Simulation summary

| Crystal | Space group | Case | Functional | Remark | Result |
|---|---|---|---|---|---|
| Ti3Nb2Ru5 | P2/m | (110) surface, 11.2 Å film | r²SCAN | - | workfunction 3.74 eV |
| InPt2Mg | I4/mmm | (100) slab, film 8.3 angstroms in thickness | r²SCAN | doubtful | density of states within about 0.2 eV of the Fermi energy 0.393 states/eV per atom |
| In2MgSr8 | Immm | (010) slab, film 9.6 angstroms in thickness | PBEsol | - | density of states within about 0.2 eV of the Fermi energy 0.874 states/eV per atom |
| SbP | P-1 | - | LDA | - | density of states within about 0.4 eV of the Fermi energy 0.227 states/eV per atom |